Calculated properties

Compound & System & Method & Remark & Reaction energy from total electronic energies [eV] & ΔG_rxn (200 °C, each gas at 1 bar) [eV] & ΔG_rxn (300 °C, each gas at 1 bar) [eV] & ΔG_rxn (400 °C, each gas at 1 bar) [eV] \\
\hline
the reaction Ti(C6H6)2(g) + 14 H2(g) + 2 SiH4(g) → TiSi2(s) + 12 CH4(g) & - & RPBE//rev-vdW-DF2 & this method missed its lab check, putting depositions too far uphill & -16.01 & -10.99 & -10.49 & -9.95 \\
reaction Cu(hfac)(vtms)(g) + 18/5 H2O(g) → Cu(s) + vtms(g) + 14/5 CO2(g) + 11/10 C2H2(g) + 6 HF(g) & hfac: hexafluoroacetylacetonate, vtms: vinyltrimethylsilane, SiC5H12 & rev-vdW-DF2 & this method missed its lab check, putting depositions too far uphill & 0.73 & -4.21 & -5.16 & -6.10 \\
reaction Ni(iPr-dad)2(g) + 6 N2H4(g) → Ni(s) + 16 HCN(g) + 20 H2(g) & iPr-dad: 1,4-diisopropyl-1,4-diazabutadiene & r²SCAN+rVV10//rev-vdW-DF2 & this method missed its lab check, putting depositions too far uphill & 27.19 & 2.05 & -2.04 & -6.19 \\
reaction MoH2Cp2(g) + 2 SiH3CH3(g) → MoSi2(s) + 12/5 CpH(g) + 24/5 H2(g) & - & optB88-vdW//rev-vdW-DF2 & this method missed its lab check, putting depositions too far uphill & 0.70 & -1.96 & -2.44 & -2.93 \\